DFT results

TaPd₂, film with its surfaces parallel to the (001) planes, roughly 12 angstroms thick | LDA (remark: doubtful) | DOS within ~0.2 eV of EF: 0.760 states/eV per atom
MgPdGa (space group P-62m, #189) | HSEsol | DOS within ~0.2 eV of EF: 0.281 states/eV per atom
Mg5In (space group R32), (10-10) surface, 6.3 Å film | r2SCAN (remark: doubtful) | DOS within ~0.2 eV of EF: 0.465 states/eV per atom
rock-salt GaP (space group Fm-3m), (001) surface, 10.2 Å film | PBEsol+D3(BJ) | DOS within ~0.2 eV of EF: 0.501 states/eV per atom
RhTeS₂ (space group R-3m, #166), (10-10) surface, 10.2 Å thick film | HSE06 | DOS within ~0.2 eV of EF: 0.190 states/eV per atom
SrRuIrGa₂ (space group I-4m2, #119), (100) surface, 8.5 Å thick film | r2SCAN | DOS within ~0.2 eV of EF: 0.660 states/eV per atom
Sc3Zn4Al2 (space group C2/m) | BEEF-vdW | DOS within ~0.2 eV of EF: 0.690 states/eV per atom
Sn₂HgBi₂ (space group P-1, #2) | r2SCAN | DOS within ~0.2 eV of EF: 0.445 states/eV per atom
Co₂Ni₂Cu, film with its surfaces parallel to the (10-10) planes, approximately 8 Å thick, indexed in the ordered unit cell, with Pt on the outermost Ni sites | PBEsol | DOS within ~0.2 eV of EF: 1.061 states/eV per atom | spin polarization near EF: -59.94 % | largest local spin magnetic moment μ_spin: 1.931 Bohr magnetons
MnFe₅Co₂ (space group Cmm2, #35), (010) surface, 9.9 Å thick film | PBEsol (remark: doubtful) | DOS within ~0.2 eV of EF: 1.101 states/eV per atom | spin polarization near EF: -24.34 % | largest local spin magnetic moment μ_spin: 2.728 Bohr magnetons
VFe₄Pt₅ (space group P4/mmm, #123), (110) surface, 7.6 Å thick film | PBEsol (remark: doubtful) | DOS within ~0.2 eV of EF: 1.068 states/eV per atom | spin polarization near EF: -35.72 % | largest local spin magnetic moment μ_spin: 3.135 Bohr magnetons
Zr₆N₅O (space group C2/m, #12), (010) surface, 9.7 Å thick film | PBEsol | DOS within ~0.2 eV of EF: 0.547 states/eV per atom